Computed values

Formula  System  Functional  Remark  Result
O-site N in amorphous In-Zn mixed oxide ([In]:[Zn] = 1:2)  on a fourfold O site with Zn (1.95, 1.98 Å) and In (2.17, 2.28 Å) neighbors in the pristine host, Fermi energy at the conduction band edge, with respect to ½N<sub>2</sub> and ½O<sub>2</sub>  DFT-HSE06  a learned potential made the glass; not checked against measurements, and a related check on crystals missed; a single hole may be bound too weakly; one site in one model  formation energy (charge 0) 4.77 eV
amorphous InGaO_x (In/Ga = 3/1)  Ga atom (neighbours O at 1.88, 1.92, 1.94 and 2.11 Å; H at 1.67 Å; nearest metal In at 3.00 Å; 1.67 Å from the defect) at an O vacancy holding one H (charge -1; as H on metal; the missing O was bonded to 3 In and 1 Ga; nearest metals In at 2.0 Å, Ga at 2.1 Å, In at 2.5 Å, In at 3.3 Å and In at 3.6 Å)  LAK ΔSCF on r2SCAN geometries  not checked against measurements; a learned potential made the glass; it may ionize in a larger cell; metals trap two of the electrons, and in HSE06 such forms are almost never as stable as charge +1; includes a lasting rearrangement of the glass; without the cell's charged background, about 0.2 eV higher per unit of positive charge  core-level Ga 2p binding-energy shift (relative to its element's mean in the defect-free film) 0.23 eV
Σ67 (972)[-111] symmetric tilt grain boundary in bcc Mo  -  DFT-r2SCAN  this method missed its lab check  grain boundary energy 2.019 J/m²; excess volume per area 0.22 Å
SiH2(NMe2)2 adsorbed on Si0.5Ge0.5(100)-(2×1), with one H on each dimer atom  molecular adsorption, coverage 0.82 nm⁻²  rev-vdW-DF2//r2SCAN+rVV10  not checked against measurements; one random arrangement of the alloy  adsorption energy (negative if bound) -0.48 eV
amorphous Ti<sub>42</sub>C<sub>17</sub>N<sub>41</sub> with one Ti atom replaced by Al  mean across local environments, one per site  RPBE on r2SCAN geometries  not checked against measurements; a learned potential made the glass; sites were chosen for an easy hop of the host's atom  binding energy to a neighbouring Ti vacancy (positive if they attract) 0.06 eV; barrier to hop into a neighbouring Ti vacancy 0.81 eV; activation energy of the vacancy hop relative to Ti's own (barrier difference less binding) -0.75 eV
unsupported 5-cation-layer ZrO<sub>2</sub> (110) slab cleaved from the cubic Fm-3m phase  symmetry-restricted, without adsorbates  one-shot HSE06 on r2SCAN+rVV10 orbitals and geometries  not checked against measurements  energy of the crystal that it was cut from relative to the bulk monoclinic (P21/c) phase 174.4 meV per cation
bare (111)-oriented iridium surface  C atom (in C4H10NSi; bonded to 2 H, N and C; one of 2 alike) of reacted SiH3(NEt2) (split into C4H10NSi (on Ir) and 3 × H (on Ir)), adsorbate coverage of 0.98 per nm²  r2SCAN ΔSCF on r2SCAN+rVV10 geometries  its lab check passed, but had no case like this; other products may be lower; the hole is probably overscreened in this small cell; a charge-transfer final state, so the main line may lie higher  core-level C 1s binding energy (from the Fermi level, calibrated to one measured line) 285.63 eV
gas-phase reaction SnMe3Cl → SnMe2Cl + Me  -  a collision-limit estimate on ωB97M-V//PBE0-D3(BJ)  not checked against measurements  log10 of an upper bound on the high-pressure rate constant in s⁻¹ (200 °C) -13.4; log10 of an upper bound on the high-pressure rate constant in s⁻¹ (300 °C) -7.8; log10 of an upper bound on the high-pressure rate constant in s⁻¹ (400 °C) -3.9